First-principles data

compound	symmetry	system	theory	remark	result
reactant complex of the gas-phase reaction Al(CH3CH(CH3)O)(CH3)2 + SiF(OH)(OSiH3)2 → Al(OSiF(OSiH3)2)(CH3CH(CH3)O)(CH3) + CH4	-	singlet; second reactant: a molecular model of a silanol beside a fluoride; surface modeled: silica	PBE0-D3(BJ)//ωB97X-D3(BJ)	not checked against measurements	enthalpy change from the free reactants at 298 K -88.4 kJ mol⁻¹
SiH<sub>3</sub>SiH<sub>2</sub> adsorbate on the Si termination of CoSi<sub>2</sub>(111) with an existing SiCl adlayer (5.4 SiCl nm⁻²)	-	surface cell area 1.12 nm²	r2SCAN+rVV10//rev-vdW-DF2	the same calculation in rev-vdW-DF2 missed its lab check on clean surfaces	formation energy with SiH<sub>4</sub>(g) and H<sub>2</sub>(g) as reference states -0.98 eV
gas-phase reaction HfCl4 + Si(OCH3)(OSiH3)3 → Hf(OSi(OSiH3)3)Cl3 + CH3Cl	-	second reactant: a molecular model of a methoxy group; surface modeled: silica	transition-state theory with Eckart tunneling on PBE0-D3(BJ)//ωB97X-D3(BJ)	not checked against measurements; another of the model's groups binds in the highest saddle, which may lie too low	log₁₀[k<sub>∞</sub>(100 °C)/(cm³ molec⁻¹ s⁻¹)] -37.9; log₁₀[k<sub>∞</sub>(200 °C)/(cm³ molec⁻¹ s⁻¹)] -33.4; log₁₀[k<sub>∞</sub>(300 °C)/(cm³ molec⁻¹ s⁻¹)] -30.4; log₁₀[k<sub>∞</sub>(400 °C)/(cm³ molec⁻¹ s⁻¹)] -28.2
clean Cu(111)	-	Cl atom (in Cl5Si2; bonded to Si; Cl-Si 2.07 Å) of reacted Si2Cl6 (split into Cl5Si2 (on Cu) and Cl (on Cu)), adsorption density 1.14 nm⁻²	r2SCAN ΔSCF on r2SCAN+rVV10 geometries	its lab check passed, but had no case like this; other products may be lower	Cl 2p3/2 XPS peak position on a Fermi-referenced binding-energy scale calibrated with one measured line 199.66 eV
AlSb	-	O<sub>Sb</sub>, off-centre O configuration, q = -1, n<sub>def</sub> = 1 × 10^20 cm^-3, phonon–electron scattering omitted	PBEsol (partly with r2SCAN force constants) + T-matrix and Boltzmann transport	the same calculation in r2SCAN missed its lab check on dopants that give free carriers; the defect's scattering is probably a little low	κ<sub>ph</sub> at 300 K for a 20 nm phonon-boundary scattering length 2.92 W/(m K); κ<sub>ph</sub> at 300 K for a 100 nm phonon-boundary scattering length 4.74 W/(m K); κ<sub>ph</sub> at 300 K for a 1000 nm phonon-boundary scattering length 7.07 W/(m K)
orthorhombic Rh<sub>2</sub>Si	Pnma, orthorhombic	rhodium-on-silicon-site plus silicon monovacancy pair	PBEsol + transition-state theory with r2SCAN vibrations	the same calculation in r2SCAN missed its lab check on diffusion in compounds; a lower path may exist	base-10 logarithm of the c-axis defect diffusivity in cm²/s at 300 °C -27.1
glassy InGaZnO<sub>4</sub>	-	O atom (bonded to 2 In, 1 Ga and 1 Zn; 3.99 Å from the defect) at interstitial H (charge +1; as a hydroxyl; nearest metals In at 2.5 Å, In at 2.7 Å, In at 2.7 Å, Ga at 2.7 Å and Ga at 2.8 Å)	HSE06 on r2SCAN geometries	such values missed their lab check; a learned potential made the glass	¹⁷O quadrupolar coupling constant C_Q -2.65 MHz
ZrO<sub>2</sub>:Cd (6.25 cat%) in the monoclinic P21/c phase with compensating V_O on 3.12% of sites	-	fully relaxed, single Zr<sub>30</sub>Cd<sub>2</sub>O<sub>62</sub> SQS	r2SCAN+rVV10	not checked against measurements	B<sub>VRH</sub> 197 GPa; G<sub>VRH</sub> 85 GPa
SiCl<sub>2</sub>SiCl<sub>3</sub> on the Ni/Si-terminated NiSi(111) surface at an initial Si adatom coverage of 2.6 nm⁻²	-	surface cell area 1.16 nm²	optB88-vdW//rev-vdW-DF2	the same calculation in rev-vdW-DF2 missed its lab check on clean surfaces	energy of formation from HCl(g), SiH<sub>4</sub>(g) and H<sub>2</sub>(g) -5.25 eV; shift in adsorption energy vs. the clean surface (positive if weaker) 0.34 eV
CCHCH<sub>2</sub>CCCH<sub>2</sub>CHC(ads) → CCHCH<sub>2</sub>CCCHCHC(ads) + H(ads) on the Rh(211) surface	-	-	RPBE//rev-vdW-DF2	not checked against measurements	reaction energy at infinite separation of the adsorbed species -0.52 eV
tetragonal (P42/nmc) phase of HfO<sub>2</sub> doped with Ba on 3.12% of cation sites, with 1.56% of the O sites vacant for charge compensation	-	Hf<sub>31</sub>BaO<sub>63</sub> SQS supercell, one configuration, matched to the polar phase's (111) plane at -2% biaxial strain, own lowest-energy orientation	r2SCAN+rVV10	not checked against measurements; the tetragonal cell is distorted, and is tetragonal only on average	shortest edge length of the pseudo-cubic unit cell 5.076 Å; intermediate pseudocubic lattice parameter 5.091 Å; max(a<sub>pc</sub>, b<sub>pc</sub>, c<sub>pc</sub>) 5.123 Å
α-quartz SiO<sub>2</sub>	P3<sub>2</sub>21, trigonal	Ir<sub>i</sub>, total magnetic moment 1 μB for q = +2 and 2 μB for q = +1, metastable configuration at q = +1	hybrid DFT (HSE06)	a lower electronic state was found; such barriers missed their lab check, and real ones can be far lower	ΔE<sub>b</sub> for e⁻ capture (Marcus), initial charge state +2 1.67 eV; classical barrier to hole trapping by the defect in charge state +1, from configuration-coordinate curves 0.42 eV; non-radiative hole-capture barrier by Marcus theory, starting from charge state +1 0.10 eV